Computed values

Crystal & Space group & Case & Method & Remark & Result \\
\hline
Co2Zn2Si & P-3m1 & - & HISS & - & calculated bandgap energy 0.0 eV \\
NaLiS₂ & P-6m2 & - & GGA-PBEsol & - & calculated bandgap energy 0.2 eV \\
Sn₄SiGe₅ & Imm2 & -1% biaxial strain in the (010) plane & r²SCAN & - & density of states within about 0.2 eV of the Fermi energy 0.050 states/eV per atom; strain energy Es 2.101 meV/atom; mean in-plane normal stress in the tension-positive convention -1.230 GPa \\
BaSr₂CoSi₂O₈ & P-3m1 & - & GGA-PBEsol & - & VRH shear modulus G 48.56 GPa; isotropic Young's modulus in the Voigt–Reuss–Hill (VRH) scheme 126.3 GPa; second-order elastic constant C11 176.6 GPa; second-order elastic constant C12 78.27 GPa; second-order elastic constant C13 53.15 GPa; second-order elastic constant C33 231.4 GPa \\
SrCaMg₄P₂As₂ & Cm & - & DD-RSH-CAM & - & calculated bandgap energy 2.3 eV \\
W₂Ir₃Zn & P4/mmm & - & optB86b-vdW & - & cell volume per atom 15 Å3/atom \\
Ba2Ag2SnAs & P-6m2 & - & r²SCAN & - & calculated bandgap energy 0.0 eV \\
ZrTi2HfO8 & Cmmm & - & HSE & - & calculated bandgap energy 3.7 eV \\
BaCo₂Sn₂ & I4/mmm & - & r2SCAN+rVV10 & - & cell volume per atom 23 Å3/atom \\
K2LiAlH6 & Fm-3m & +1.6% biaxial strain in the (001) plane & r²SCAN & - & strain energy Es 1.010 meV/atom; mean in-plane normal stress in the tension-positive convention 0.838 GPa \\
B₂NP & Pmn2₁ & at 12 GPa & HSE & - & calculated bandgap energy 1.0 eV \\
KLiO & P4/nmm & - & r²SCAN & without LO-TO splitting & maximum zone-center phonon frequency (no LO-TO splitting) 559 cm-1 \\